r²SCAN+SOC gives rhodium-site palladium in BaRhPt2Ga4 (R-3m) (1/4 substitution) a density of states within about 0.4 eV of the Fermi energy of 0.372 states/eV per atom.
DFT-PBEsol predicts that copper-site rhodium in L12 Au3Cu (1/8 substitution) has a density of states within about 0.4 eV of the Fermi energy of 0.354 states/eV per atom.
DFT (LDA) predicts that Zr4AlC3 (P6_3/mmc) has a density of states within about 0.4 eV of the Fermi energy of 0.270 states/eV per atom.
DFT-HSE06 gives a neutral vacancy on the selenium sublattice in ScZrPSe (R3m) (cell size N_atoms = 52) a density of states within about 0.4 eV of the Fermi energy of 0.291 states/eV per atom.
rMS-RPBEl predicts that selenium-site arsenic (site 3 of 3) in ordered NbWS2.5Se1.5 (P1) (1/6 substitution) has a density of states within about 0.4 eV of the Fermi energy of 0.542 states/eV per atom.
DFT-HSE06 gives a neutral vacancy on the titanium sublattice (next to 3 N) in Ti8N4O (P-4m2) (cell size N_atoms = 26) a density of states within about 0.4 eV of the Fermi energy of 0.413 states/eV per atom.
DFT-HSE06 predicts that a neutral Li interstitial in Li2NiCuO4 (P2/m) (32-atom cell) has a density of states within about 0.4 eV of the Fermi energy of 0.140 states/eV per atom.
DFT-PBEsol gives a neutral C interstitial in V15Rh (Pm-3m) (32-atom cell) a density of states within about 0.4 eV of the Fermi energy of 1.206 states/eV per atom.